First-principles data

PBEsol gives monoclinic O2 Rb1 Ru1 [C2/c] (at 1.5 GPa) a maximum spin magnetic moment on a single atom of 0.645 Bohr magnetons.